Computed values

SiH2Cl2* → SiH2Cl* + Cl* elementary reaction on Si-terminated PtSi ((011) facet, axes b < a < c) with an Pt precoverage of 17.7 per nm², cell cross-section 1.58 nm^2 | harmonic transition-state theory on RPBE//rev-vdW-DF2 (remark: the path may rise further; only an estimate, as no saddle converged; further bonds break past the saddle) | reactive sticking coefficient at 300 °C (log10): -7.1
gaseous InHCl2, name: dichlorohydridoindium | G0W0@ωB97X-D3(BJ)//ωB97X-D3(BJ) (remark: not checked against measurements) | binding energy of occupied level 2, counted from the highest, with levels of like energy grouped: 11.7 eV | binding energy of occupied level 3, counted from the highest, with levels of like energy grouped: 12.1 eV | binding energy of occupied level 4, counted from the highest, with levels of like energy grouped: 12.7 eV | binding energy of occupied level 5, counted from the highest, with levels of like energy grouped: 12.8 eV | binding energy of occupied level 6, counted from the highest, with levels of like energy grouped: 15.4 eV | binding energy of occupied level 7, counted from the highest, with levels of like energy grouped: 24.0 eV